Computed values

1. a single Mn adatom on Zn(0001): transition-state theory on RPBE with r²SCAN+rVV10's prefactor (remark: the same calculation in r2SCAN+rVV10 missed its lab check on barriers; the search for paths was incomplete; a saddle lies slightly off the traced path; functionals disagree on its spin; the prefactor is assumed, and may be tenfold off) rate per path of exchange with a surface atom (25 °C) 11000 s⁻¹, rate per path of exchange with a surface atom (100 °C) 460000 s⁻¹, rate per path of exchange with a surface atom (250 °C) 3.5e+07 s⁻¹, rate per path of exchange with a surface atom (400 °C) 3.8e+08 s⁻¹
2. single Sn atom adsorbed on Cu(110): transition-state theory on RPBE with r²SCAN+rVV10's prefactor (remark: the same calculation in r2SCAN+rVV10 missed its lab check on barriers; the prefactor is assumed, and may be tenfold off) rate per path of exchange with a surface atom (25 °C) 1.9e+07 s⁻¹, rate per path of exchange with a surface atom (100 °C) 1.9e+08 s⁻¹, rate per path of exchange with a surface atom (250 °C) 2.6e+09 s⁻¹, rate per path of exchange with a surface atom (400 °C) 1.1e+10 s⁻¹
3. one Ir adatom on strained Al(111) (εxx = εyy = +3%): transition-state theory on r²SCAN+rVV10 (remark: not checked against measurements; the adatom is metastable, as it's lower once it enters or rearranges the surface; it's partly embedded in the top layer; the prefactor is assumed, and may be tenfold off; only a scale, as the barrier is under 3 kT) rate per path of exchange with a surface atom (25 °C) 2.5e+12 s⁻¹, rate per path of exchange with a surface atom (100 °C) 3.8e+12 s⁻¹, rate per path of exchange with a surface atom (250 °C) 6.5e+12 s⁻¹, rate per path of exchange with a surface atom (400 °C) 9.4e+12 s⁻¹
4. Ru/Co(2 ML)/Rh(111) (single adatom, pseudomorphic film): transition-state theory on r²SCAN+rVV10 with PBEsol's prefactor (remark: not checked against measurements; the search for paths was incomplete; a lower site may have been missed; it's partly embedded in the top layer; functionals disagree on its spin; the added element's arrangement is assumed; the prefactor is assumed, and may be tenfold off) rate per path of exchange with a surface atom (25 °C) 9200 s⁻¹, rate per path of exchange with a surface atom (100 °C) 500000 s⁻¹, rate per path of exchange with a surface atom (250 °C) 4.7e+07 s⁻¹, rate per path of exchange with a surface atom (400 °C) 5.8e+08 s⁻¹
5. Co adatom on Co(1 ML)/Ru(0001), pseudomorphic: transition-state theory on RPBE with PBEsol's prefactor (remark: not checked against measurements; it's partly embedded in the top layer; the program warned about an electronic state; the added element's arrangement is assumed; the prefactor is assumed, and may be tenfold off) rate per path of exchange with a surface atom (25 °C) 170 s⁻¹, rate per path of exchange with a surface atom (100 °C) 21000 s⁻¹, rate per path of exchange with a surface atom (250 °C) 5.2e+06 s⁻¹, rate per path of exchange with a surface atom (400 °C) 1.1e+08 s⁻¹
6. isolated W adatom on Ta(110) whose top layer contains Ru at a fraction of 1/4: transition-state theory on RPBE with r²SCAN+rVV10's prefactor (remark: not checked against measurements; the added element's arrangement is assumed; the prefactor is assumed, and may be tenfold off) rate per path of exchange with a surface atom (25 °C) 9.6e-06 s⁻¹, rate per path of exchange with a surface atom (100 °C) 0.033 s⁻¹, rate per path of exchange with a surface atom (250 °C) 350 s⁻¹, rate per path of exchange with a surface atom (400 °C) 60000 s⁻¹
7. single Pt atom adsorbed on Au(100): transition-state theory on r²SCAN+rVV10 (remark: this method missed its lab check on barriers; the prefactor is assumed, and may be tenfold off) rate per path of exchange with a surface atom (25 °C) 9.9e+08 s⁻¹, rate per path of exchange with a surface atom (100 °C) 4.7e+09 s⁻¹, rate per path of exchange with a surface atom (250 °C) 2.8e+10 s⁻¹, rate per path of exchange with a surface atom (400 °C) 7.7e+10 s⁻¹
8. single Al atom adsorbed on W(211): transition-state theory on r²SCAN+rVV10 with PBEsol's prefactor (remark: this method missed its lab check on barriers; the program warned about an electronic state; the slab's magnetism may be an artefact; the prefactor is assumed, and may be tenfold off) rate per path of exchange with a surface atom (25 °C) 9.1e-29 s⁻¹, rate per path of exchange with a surface atom (100 °C) 1.4e-20 s⁻¹, rate per path of exchange with a surface atom (250 °C) 2.9e-11 s⁻¹, rate per path of exchange with a surface atom (400 °C) 4.2e-06 s⁻¹